DFT results

orthorhombic Ag6Au2Al (Immm) by PET-OMAD-S (machine-learned potential) => cell volume per atom 16.5 Å³ per atom